Calculated properties

barium zincate(010) surface in Pna21, 11.0 Å film
functional: MS0
ionization potential: 3.7 eV